o-hafnium oxide [Pca2₁, no. 29], La–Mg defect pair (LaHf–MgHf), ground-state configuration in each charge state / DFT-r2SCAN (remark: its two charges lie on unlike sites or axes; not checked against measurements) / transition level above valence band (0/-1): 0.23 eV / pressure coefficient of the transition level's height above the valence band (0/-1): -7 meV/GPa / pressure coefficient of the transition level's depth below the conduction band (0/-1): 18 meV/GPa
amorphous oxide of In and Ga in the atomic ratio 1:2, In atom (bonded to 6 O; to 5 O without the defect; 3.02 Å from the defect) at an O vacancy with two H 3.5 and 4.1 Å away (charge 0; as two H on metals; the missing O was bonded to 1 In and 2 Ga; the metals nearest to the vacant site are Ga at 2.0 Å, In at 2.0 Å, Ga at 2.3 Å, In at 3.0 Å and In at 3.5 Å) / DFT-r2SCAN (remark: such values missed their lab check, which had only other elements; a learned potential made the glass) / quadrupole coupling C_Q of ¹¹⁵In: -171 MHz / field-gradient asymmetry η: 0.55
zinc blende gallium arsenide [F4̄3m, no. 216], Be–vacancy defect pair (BeGa–VAs), total magnetic moment 0 μB for q = +2 and 1 μB for q = +1 / HISS (remark: one charge is never the lowest (negative U)) / mass-weighted displacement ΔQ between the charge states (+2/+1): 4.68 amu^½ Å / largest displacement of an atom between the charge states (+2/+1): 0.31 Å
TiN(100) with 2 O substituted for each N at 5.6 per nm², from the bare surface, recoil ejection of TiO from the surface, one trajectory at a recoil energy of 13.95 eV, collective outward-normal kick to TiO including bridging ligands, 3 Ti-N, 2 Ti-O and 1 O-Ti surface bonds, Ti 1.77 Å below the highest atom, 0.71 nm² cell, 0 K / r2SCAN molecular dynamics / kinetic energy of the TiO along the normal (at 8.33 fs): 12.62 eV / kinetic energy of the TiO along the normal (at 17.35 fs): 10.11 eV / kinetic energy of the TiO along the normal (at 27.28 fs): 7.76 eV / kinetic energy of the TiO along the normal (at 38.16 fs): 6.09 eV / kinetic energy of the TiO along the normal (at 49.65 fs): 5.18 eV / kinetic energy of the TiO along the normal (at 62.89 fs): 4.56 eV
4H-SiC [P63mc], As on Si's site next to P on C's site, on the hexagonal site of C and the quasi-cubic site of Si, net spin 1 μB at charge +1 and 0 μB at charge 0 / r2SCAN + one-dimensional multiphonon theory with HSE06 coupling (remark: one charge is never the lowest (negative U); the same atoms are lower as another defect; from an extrapolated curve; near or past the s-wave limit, so it only shows fast capture; such values missed their lab check badly, and real capture can be far faster) / direct multiphonon capture cross-section at 300 K (electron capture at charge +1): 2.8e-13 cm²
amorphous oxide of In and Zn in the atomic ratio 1:3, O atom (bonded to 5 Zn; 2.96 Å from the defect) at interstitial H (charge -1; as H on metal; nearest metals Zn at 1.5 Å, Zn at 1.8 Å, Zn at 2.1 Å, Zn at 2.7 Å and Zn at 3.1 Å) / DFT-r2SCAN (remark: such values missed their lab check; a learned potential made the glass; usually not the lowest form at this charge) / quadrupole coupling C_Q of ¹⁷O: 1.84 MHz / field-gradient asymmetry η: 0.64
C [Fd-3m], O on C's site next to Sn on C's site, in its lowest form at each charge / DFT-HSE06 / relaxation volume (charge -1, Fermi level at the valence band top): 19.1 Å³ / relaxation volume (charge -1, Fermi level at the conduction band bottom): 18.3 Å³ / slope of the formation energy with tensile biaxial strain in the (001) plane (charge -1, Fermi level at the valence band top, minimum over orientations): -1070 meV/% / slope of the formation energy with tensile biaxial strain in the (001) plane (charge -1, Fermi level at the valence band top, maximum over orientations): -850 meV/% / slope of the formation energy with tensile strain under uniaxial stress along [110] (charge -1, Fermi level at the valence band top, minimum over orientations): -705 meV/% / slope of the formation energy with tensile strain under uniaxial stress along [110] (charge -1, Fermi level at the valence band top, maximum over orientations): -186 meV/%
gaseous MnCp(CO)(CNMe), name: carbonyl(cyclopentadienyl)(methyl isocyanide)manganese / ωB97M-V//ωB97X-D3(BJ) (remark: not checked against measurements; spin-contaminated) / anion vertical detachment energy: 1.54 eV